Crystal & Space group & System & Method & Remark & Hopping barrier for (001) biaxial strain of -2% [eV] \\
\hline
wurtzite aluminum nitride & #186 & Ga diffusing interstitially, path: the lowest for long-range travel within one plane, charge +3 & r2SCAN & a rival form or path lies close; it may have changed its form; not checked against measurements & 1.435 \\